First-principles data

## SrNiAuZn$_{2}$ [Cmcm]
WC results
calculated energy gap: 0.00 eV